{"formula": "AgTiAl2", "sg": "P-6m2", "case": "on the lattice of AgCuAl2", "xc": "GGA-PBE", "resistivity–mean free path product in the basal plane [10⁻¹⁶ Ω m²]": 11.77, "ρλ along the c-axis [10⁻¹⁶ Ω m²]": 24.64}
{"formula": "Sn3SiC4", "sg": "P-43m, no. 215", "xc": "LDA", "remark": "without LO-TO splitting", "ω_max(Γ) [cm-1]": 706}